Simulation summary

Compound	Space group	Case	Method	Remark	Result
Cr on W's site beside an adatom of H in free-standing monolayer 2H-WS2	-	-	DFT-HSE06	such sites, shapes and spins missed their lab check	Bader charge of the Cr atom (charge 0) 1.20 e; distance from the H atom to its nearest neighbour, S (charge 0) 1.36 Å; height of the H atom above the sheet's outer atomic plane (charge 0) 1.08 Å; Bader charge of the H atom (charge 0) 0.03 e; net spin moment (charge -1) 2 μB; distance from the Cr atom to its nearest neighbour, S (charge -1) 2.28 Å
HfZrO4	Cmmm	interstitial Cr	DFT-r2SCAN	this charge state isn't settled	Bader charge of the Cr atom (defect charge +1) 1.22 e
ordered Ga0.125Al0.875N	Cm	Cr in an interstitial position, atomically ordered alloy	DFT-r2SCAN	this charge state isn't settled	Bader charge of the Cr atom (defect charge 0) 0.66 e
Cr on W's site beside an adatom of H in free-standing monolayer 2H-WSe2	-	-	DFT-HSE06	the same atoms are lower as another defect; such sites, shapes and spins missed their lab check	Bader charge of the Cr atom (charge 0) 1.05 e; distance from the H atom to its nearest neighbour, Se (charge 0) 1.49 Å; height of the H atom above the sheet's outer atomic plane (charge 0) 1.14 Å; Bader charge of the H atom (charge 0) -0.08 e; distance from the Cr atom to its nearest neighbour, Se (charge -1) 2.40 Å; Bader charge of the Cr atom (charge -1) 1.08 e
YAl3N4	Cm	Cr on Y's site, an ordered alloy	DFT-r2SCAN	-	Bader charge of the Cr atom (defect charge +3) 1.86 e; Bader charge of the Cr atom (defect charge +2) 1.79 e; Bader charge of the Cr atom (defect charge +1) 1.70 e; Bader charge of the Cr atom (defect charge 0) 1.54 e; Bader charge of the Cr atom (defect charge -1) 1.25 e
c-BP	-	Cr dopant on a B site	DFT-r2SCAN	this charge state isn't settled	Bader charge of the Cr atom (defect charge -1) 0.69 e
tellurantimony (Sb2Te3)	-	Cr dopant on a Sb site	r2SCAN+rVV10	-	Bader charge of the Cr atom (defect charge 0) 1.02 e
tetragonal BaTiO3	P4mm	Cr dopant on a Ba site	DFT-r2SCAN	the perfect host is probably unstable at 0 K	Bader charge of the Cr atom (defect charge +4) 2.22 e; Bader charge of the Cr atom (defect charge +3) 2.09 e; Bader charge of the Cr atom (defect charge +1) 1.75 e; Bader charge of the Cr atom (defect charge 0) 1.41 e
As2Se3	C2/m	interstitial Cr	r2SCAN+rVV10	this charge state isn't settled	Bader charge of the Cr atom (defect charge 0) 1.05 e
zinc-blende InP	F-43m	Cr on In's site	r2SCAN+rVV10	-	Bader charge of the Cr atom (defect charge +1) 1.14 e; Bader charge of the Cr atom (defect charge 0) 1.12 e; Bader charge of the Cr atom (defect charge -1) 1.02 e
baddeleyite (ZrO2)	-	Cr in an interstitial position	DFT-r2SCAN	-	Bader charge of the Cr atom (defect charge +5) 2.08 e; Bader charge of the Cr atom (defect charge +4) 1.93 e; Bader charge of the Cr atom (defect charge +3) 1.74 e; Bader charge of the Cr atom (defect charge +2) 1.39 e; Bader charge of the Cr atom (defect charge +1) 1.13 e; Bader charge of the Cr atom (defect charge 0) 0.97 e
4H-SiC	-	Cr dopant on a C site, substitutional site 2a, coordination number 4 with Si ligands, mean bond length at the site 1.89 Å	DFT-r2SCAN	this charge state isn't settled	Bader charge of the Cr atom (defect charge +2) 0.54 e
CuAu-ordered Ga0.5Al0.5As	P-4m2	Cr dopant on a Ga site, atomically ordered alloy	DFT-r2SCAN	-	Bader charge of the Cr atom (defect charge +1) 1.04 e; Bader charge of the Cr atom (defect charge 0) 1.02 e; Bader charge of the Cr atom (defect charge -1) 0.93 e; Bader charge of the Cr atom (defect charge -2) 0.76 e